{"formula": "Ca-Mg-Bi compound CaMg2Bi2", "sg": "P-3m1", "case": "uniaxial strain ε = +1.5% along [0001]", "xc": "GW (G0W0 from PBE)", "calculated band gap [eV]": 1.09}
{"formula": "BiRuO3", "sg": "R3m", "xc": "MACE-MPA-0 (machine-learned potential)", "volume [Å³ per atom]": 13.5}
{"formula": "FeO4Se", "sg": "Cmcm", "xc": "r²SCAN", "largest spin moment on one atom [μB]": 3.670}
{"formula": "GaP (gallium phosphide)", "expt.": "density 4.138 g/cm³ (zinc blende), a = 5.45 Å (zincblende, 300 K)", "xc": "r²SCAN", "density [g/cm³]": 4.126, "mean distance to the nearest neighbour [Å]": 2.361, "lattice constant a [Å]": 5.453, "mean distance from the P site to its 4 nearest neighbours [Å]": 2.361}
{"formula": "In2GaAlO6 (indium gallium aluminum oxide)", "sg": "Cm", "xc": "GGA-PBEsol", "volume [Å³ per atom]": 11.6}
{"formula": "N8Si3Zr3", "sg": "R3", "case": "-2.4% (0001) biaxial strain", "xc": "r²SCAN", "calculated smallest direct gap [eV]": 2.957}
{"formula": "NaLiMg2F6", "sg": "Amm2", "case": "at 10 GPa", "xc": "DFT-LDA", "hole mass (harmonic mean over directions) [m_e]": 2.158}
{"formula": "Ca2TiPbO6 (calcium titanium lead oxide)", "sg": "Amm2", "xc": "SevenNet-l3i5 (machine-learned potential)", "remark": "without LO-TO splitting", "highest zone-center phonon frequency [cm⁻¹]": 740}